DFT results

Crystal & Symmetry & Method & Remark & Heat of formation [eV/atom] \\
\hline
LaGa6Al & P4/mmm & DFT (PBEsol) & - & -0.33 \\
RuZr2 & I4/mmm, tetragonal & SCAN & - & -0.47 \\
CaSO2 & Aea2 & r2SCAN meta-GGA & - & -1.98 \\
Cd3ZnSr2Ge2Si2 & C2, monoclinic & SG4 & - & -0.30 \\
ZnInGe & P4/nmm & HSE06 hybrid DFT & - & 0.18 \\
VCsBr6 & C2/m, monoclinic & r²SCAN+rVV10 & doubtful: it includes the strain energy of another functional's geometry & -1.29 \\
A15 AuZr3 & - & HSE06 hybrid DFT & - & -0.35 \\
InCu2Au3 & P-6m2, hexagonal & DFT (PBEsol) & - & 0.08 \\